Calculated properties

Formula & Space group & Case & Method & Remark & Work function [eV] & experiment \\
\hline
YFe4Sn6 & - & (001) film, about 9 Å thick (on the ordered crystal's own axes), with Pb for the outermost Sn & PBEsol & - & 4.07 & - \\
SrCoSi & P4/nmm & (100)-oriented surface, film 5.8 angstroms in thickness & PBEsol & - & 2.63 & - \\
BaAu2SnSb & I-4m2 & (100) surface, 7.1 Å film & MGGAC & - & 4.03 & - \\
Zr4CoGa & P4/mcc & (101)-oriented surface, film 8.3 angstroms in thickness & r²SCAN & - & 3.60 & - \\
CoNi & C2/m & (001)-oriented surface, film 3.8 angstroms in thickness & r²SCAN & - & 4.81 & - \\
yttrium disilicide & P6/mmm & (10-11)-oriented surface, film 15.7 angstroms in thickness & HISS & - & 4.10 & YSi2 (phase not stated): work function = 3.26 eV \\
Mg2Rh3Si & Cmmm & (010)-oriented surface, film 6.3 angstroms in thickness & PBEsol & - & 4.54 & - \\
Ga6Te5Se & - & substitutional tin on the gallium site (site 2 of 6) in a sheet, site fraction 1/18 & r²SCAN & doubtful & 4.21 & - \\
WAl & Fd-3m & (111)-oriented surface, film 10.8 angstroms in thickness & HSE03 & - & 4.67 & - \\
Sc2BiSbTe6 & - & substitutional bromine on the tellurium site (site 1 of 6) in a sheet, site fraction 1/12 & PBEsol & doubtful & 4.48 & - \\
Au3InAl & P21/m & (010)-oriented surface, film 4.3 angstroms in thickness & r²SCAN & - & 4.39 & - \\
Hf2Co3Ge & - & (10-10) film, about 9 Å thick (on the ordered crystal's own axes), with Ni for the outermost Co & HISS & - & 4.07 & - \\
Hf2Co3Si4 & P21/c & (001) surface, 7.2 Å film & PBEsol & - & 4.53 & - \\
Y2PdGa2 & C2/m & (010)-oriented surface, film 6.4 angstroms in thickness & HSE06 & - & 3.76 & - \\
zirconium nitride chloride & - & substitutional oxygen on the nitrogen site in a sheet, site fraction 1/8 & r2SCAN+rVV10 & doubtful & 4.02 & - \\
Mn2Fe5Co & P-6m2 & (11-20)-oriented surface, film 3.7 angstroms in thickness & r²SCAN & doubtful & 3.77 & - \\